DFT results

crystal, space group, system, theory, remark, result
Y2Fe2BC, Imma, -, PBEsol, -, density of states within about 0.4 eV of the Fermi energy 0.950 states/eV per atom; G_VRH 59.68 GPa; Young's modulus E in the Hill approximation 145.1 GPa; max. Γ phonon freq. (computed cell) 604.4 cm^-1; YFeB–YFeC mixing energy (P4/nmm endmembers as reference) -5.188 meV atom⁻¹; Poisson's ratio νH in the Hill approximation 0.215
In3Al2GaP6, C2/m, -, PBEsol, -, density of states within about 0.4 eV of the Fermi energy 0.456 states/eV per atom
Ca6InGaO2, No. 225, -, r²SCAN+D3(BJ), -, density of states within about 0.4 eV of the Fermi energy 0.517 states/eV per atom
Ti2CN, No. 164, -, LDA, -, density of states within about 0.4 eV of the Fermi energy 0.278 states/eV per atom
LaFeSi3, Fmm2, -, PBEsol, doubtful, density of states within about 0.4 eV of the Fermi energy 0.460 states/eV per atom
Ca2Ru4Ge2AsP, No. 38, -, LDA, -, density of states within about 0.4 eV of the Fermi energy 0.465 states/eV per atom; CaRu2GeAs–CaRu2GeP mixing energy (I4mm endmembers as reference) 0.758 meV atom⁻¹
CrCu4, No. 12, -, HSE06, -, density of states within about 0.4 eV of the Fermi energy 0.421 states/eV per atom
TiO3, R-3c, on the lattice of IrO3, MS-PBEl, -, density of states within about 0.4 eV of the Fermi energy 0.344 states/eV per atom; spin polarization near the Fermi level -99.83 %; largest on-site spin moment 0.620 μ_B
Ga, No. 166, at 3 GPa, PBEsol, -, density of states within about 0.4 eV of the Fermi energy 0.250 states/eV per atom
Cr2Pt4NiPd, No. 139, -, HSE03, -, density of states within about 0.4 eV of the Fermi energy 0.606 states/eV per atom; spin polarization near the Fermi level 19.27 %; largest on-site spin moment 3.476 μ_B; CrPt2Ni–CrPt2Pd mixing energy (P4/mmm endmembers as reference) -9.083 meV atom⁻¹
LuCo2Ge2, No. 69, -, HISS, -, density of states within about 0.4 eV of the Fermi energy 0.210 states/eV per atom
ZrSc7As4, I-42m, -, PBEsol, -, density of states within about 0.4 eV of the Fermi energy 0.776 states/eV per atom; G_VRH 60.04 GPa; Young's modulus E in the Hill approximation 148.8 GPa; elastic stiffness constant C11 173.8 GPa; elastic stiffness constant C12 41.53 GPa; elastic stiffness constant C13 53.28 GPa
La4SnSeS2, No. 119, -, r2SCAN, -, density of states within about 0.4 eV of the Fermi energy 0.448 states/eV per atom; max. Γ phonon freq. (computed cell) 240.1 cm^-1; La4SnSe3–La4SnS3 mixing energy (I4/mmm endmembers as reference) 1.363 meV atom⁻¹
Fe3CoS4, I-42m, -, r²SCAN+D3(BJ), -, density of states within about 0.4 eV of the Fermi energy 0.398 states/eV per atom; max. Γ phonon freq. (computed cell) 443.6 cm^-1; FeS–CoS mixing energy (P4/nmm endmembers as reference) -31.07 meV atom⁻¹
In4Sn3Pb, No. 21, -, AM05, -, density of states within about 0.4 eV of the Fermi energy 0.489 states/eV per atom; InSn–InPb mixing energy (I41/amd endmembers as reference) 2.413 meV atom⁻¹
NbTa2C3, No. 12, -, HSE06, -, density of states within about 0.4 eV of the Fermi energy 0.270 states/eV per atom; max. Γ phonon freq. (computed cell) 694.0 cm^-1